Calculated properties

Within PBEsol on rescaled r2SCAN geometries, a free-standing 0.68 nm thick (112) film of NbAs in I41md (6 atomic layers, unlike faces with the top one Nb-terminated, with 3.2 H atoms/nm² adsorbed in an ordered layer on the top face, 300 K, current along [1-10]) (remark: not checked against measurements; functionals differ widely on its moments) is found to have a G_ball/W (ΔEF = -0.2 eV) of 1.67 G₀/nm, a G_ball/W (ΔEF = -0.1 eV) of 2.60 G₀/nm, a G_ball/W (ΔEF = +0.1 eV) of 3.54 G₀/nm and a G_ball/W (ΔEF = +0.2 eV) of 2.69 G₀/nm.